First-principles data

Ca on Al's site next to Hf on Al's site in alpha-Al2O3 in R-3c (charge -1, spin 1/2, about C3 symmetry, nucleus: Al with 6 O at 1.81 to 2.01 Å, 2.9 Å from the atom with the most spin, mean of 3 alike) was studied in HSE06 (remark: the isotropic part lacks core polarization), where its smallest-magnitude principal component of A(²⁷Al) equals 9.12 MHz, its intermediate-magnitude principal value of the ²⁷Al hyperfine tensor equals 9.34 MHz and its largest-magnitude principal value of the ²⁷Al hyperfine tensor equals 10.7 MHz. The (Li_Al + Ge_Al) complex in w-AlN (charge +1, spin 1, about C1 symmetry, nucleus: Al with 4 N at 1.87 to 1.90 Å, 4.62 Å from the atom with the most spin) was studied in HSE06 (remark: the ground state is unsure; the isotropic part lacks core polarization), where its smallest-magnitude principal component of A(²⁷Al) equals -12.0 MHz, its intermediate-magnitude principal value of the ²⁷Al hyperfine tensor equals -13.4 MHz and its largest-magnitude principal value of the ²⁷Al hyperfine tensor equals -13.7 MHz.